DFT results

r²SCAN predicts that CsFeZnP2 (#119) has a ΔHf of -0.48 eV/atom.
r²SCAN+rVV10 predicts that Dy2O2Te (#139) has a ΔHf of -3.35 eV/atom.
r²SCAN predicts that SbBO4 (#88) has a ΔHf of -1.65 eV/atom.
r²SCAN gives Ni2FeSe4 (#12) a ΔHf of -0.34 eV/atom.
r²SCAN gives YPtZn2 (#51) a ΔHf of -0.70 eV/atom.
r²SCAN+rVV10 gives CdP2 (Pna21) a ΔHf of -0.18 eV/atom.
r²SCAN gives ZrFe2Si2 (#139) a ΔHf of -0.56 eV/atom.
r²SCAN gives Na2AgF4 (P21/c) a ΔHf of -2.25 eV/atom.
r²SCAN predicts that Ta3C2 (#166) has a ΔHf of -0.71 eV/atom.
r²SCAN gives BaLaIn4 (#51) a ΔHf of -0.62 eV/atom.
r²SCAN+rVV10 gives Cs2PbHgCl6 (#11) a ΔHf of -1.66 eV/atom.
HSE06+D3 gives ZnGa2Se4 (#227) a ΔHf of -0.65 eV/atom.
r²SCAN predicts that Ta6Zn17 (#123) (treated as non-magnetic) has a ΔHf of -0.01 eV/atom.
r²SCAN gives Mg3Ni4Bi3 (P3m1) a ΔHf of -0.12 eV/atom.
r²SCAN+U predicts that SrMnCl4 (#14) has a ΔHf of -2.19 eV/atom.
r²SCAN predicts that CaSc2F8 (#12) has a ΔHf of -4.21 eV/atom.
r²SCAN gives BeSiN2 (P-4m2) a ΔHf of -1.39 eV/atom.
r²SCAN gives Ni3V3S8 (#8) a ΔHf of -0.86 eV/atom.
r²SCAN predicts that EuB2O3F2 (Pnc2) has a ΔHf of -3.11 eV/atom.
r²SCAN+rVV10 gives GdPtZn2Ga2 (#63) a ΔHf of -0.62 eV/atom.
r²SCAN+rVV10 gives NaBa2NCl2 (#194) a ΔHf of -1.79 eV/atom.
PBE predicts that V4Mo3Cr2Sn (Cm) has a ΔHf of -0.01 eV/atom.
r²SCAN gives Ba3Nb4O12 (#99) a ΔHf of -3.10 eV/atom.
r²SCAN+U predicts that BeCoF4 (#82) has a ΔHf of -2.82 eV/atom.